DFT results

Pb3Sn2SeSTe3 (space group C2)
functional: LDA
cell volume per atom: 29.0 Å^3/atom

Ga2GeSiO7 (space group Cm)
functional: r²SCAN
remark: doubtful
directional harmonic mean hole mass ⟨1/m_h*⟩⁻¹: 2.104 m_0